Crystal & Symmetry & System & Functional & Remark & Defect formation energy [eV] \\
\hline
Ga3Pt4MgSr2 & P-4m2, No. 115 & neutral antisite Pt on the Ga sublattice (Pt_Ga) (8-fold site), 40-site supercell, all Δμ = 0 relative to the elemental phases & r2SCAN meta-GGA & - & 0.34 \\
TiScN & Pnma, No. 62 & neutral antisite Sc on the Ti sublattice (Sc_Ti), 24-site supercell, all Δμ = 0 relative to the elemental phases & HSE06 hybrid DFT & doubtful: it includes the strain energy of another functional's geometry & 0.04 \\
InLa7 & Fm-3m, No. 225 & neutral vacancy on the La sublattice (V_La) (next to 2 In and 10 La), in the lanthanum-rich limit, using a cell of 32 atoms & mBEEF & doubtful: it includes the strain energy of another functional's geometry & 1.35 \\
AlGa4Co & I4/mcm, No. 140 & neutral vacancy on the Co sublattice (V_Co), 24-site supercell, all Δμ = 0 relative to the elemental phases & HSE06 hybrid DFT & doubtful: it includes the strain energy of another functional's geometry & 1.55 \\
InCu2ScO4 & R-3m, No. 166 & neutral antisite Cu on the In sublattice (Cu_In), 32-site supercell, all Δμ = 0 relative to the elemental phases & MACE-MPA-0 (machine-learned potential) & - & 2.96 \\
Ga4ZnMgO8 & C2/m, No. 12 & neutral O interstitial (O_i), 28-site supercell, all Δμ = 0 relative to the elemental phases & SevenNet-l3i5 (machine-learned potential) & - & 2.46 \\
PtCs2P2 & Cmcm, No. 63 & neutral vacancy on the Cs sublattice (V_Cs) (14-fold site), 30-site supercell, all Δμ = 0 relative to the elemental phases & r2SCAN meta-GGA & - & 1.63 \\
Na2K3RbAs2 & P3m1, No. 156 & neutral vacancy on the Na sublattice (V_Na) (site 1 of 2), 32-site supercell, all Δμ = 0 relative to the elemental phases & DFT (PBEsol) & - & 1.22 \\